crystal; symmetry; system; method; computed energy band gap [eV]
InPbClI2; Cmcm; sheet, 2 layers; r2SCAN+rVV10; 2.5
TaMoSe₄; No. 6; 2D slab, thickness of 3 layers; optPBE-vdW; 0.0
Sc₂RuZn₄; No. 129; (100) facet, thickness t = 6.7 Å; DFT-HSE06; 0.0
TaW5; C2/m; (100) surface, 19.0 Å film; DFT (LDA); 0.0